Simulation summary

pyrochlore La2Ti2O7, biaxial ε∥ = -1%, (001) plane | r²SCAN | energy relative to the unstrained cell 2.620 meV/atom | mean in-plane stress, positive in tension -3.296 GPa
Ru3Ga4 in C2/m, -1% biaxial strain in the (100) plane | PBEsol | lattice constant a 11.79 Å | lattice constant b 4.027 Å | lattice constant c 5.046 Å | density 8.591 g/cm³ | mean distance to the nearest neighbour 2.518 Å | shortest distance from Ga to its first shell of neighbours 2.511 Å
Hf1 Zr1 in P-6m2, biaxial ε∥ = -1%, (0001) plane | PBEsol | density of states within about 0.2 eV of the Fermi level 0.915 states/eV per atom | mean Fermi velocity 3.018 10⁵ m/s | energy relative to the unstrained cell 2.458 meV/atom | mean in-plane stress, positive in tension -1.841 GPa
ReNa2Cl6 in R-3 | rVV10 (remark: not the ground state) | lowest optical phonon at the zone centre (negative if imaginary) 54.50 cm⁻¹
hcp Ag | LDA | elastic constant C33 211.8 GPa | elastic constant C44 30.04 GPa | Poisson's ratio (Hill average) 0.367 | longitudinal speed of sound in a polycrystal 4.127 km/s | transverse speed of sound in a polycrystal 1.891 km/s | elastic Debye temperature 250.1 K; vs measured: Ag (Fm-3m): longitudinal speed of sound = 3.6 km/s (isotropic), transverse speed of sound = 1610 m/s (298 K); Ag (fcc, Fm-3m): Poisson's ratio = 0.37; Ag (phase not stated): Debye temperature = 215 K (35 to 873 K, calorimetric, fit over the temperature range)
C1 N1 V1 W1 in R3m, uniaxial strain ε = +1% along [0001] | SevenNet-0 (machine-learned potential) | volume 9.8 Å³/atom
rutile WO2 | PET-MAD-S 1.6 (machine-learned potential) | lowest optical phonon at the zone centre (negative if imaginary) 148.8 cm⁻¹
S1 Se2 Sn6 Te3 in C2/m, biaxial ε∥ = -1%, (001) plane | PBEsol | longest distance from Se to its first shell of neighbours 2.972 Å | strain normal to the (001) plane 1.142 %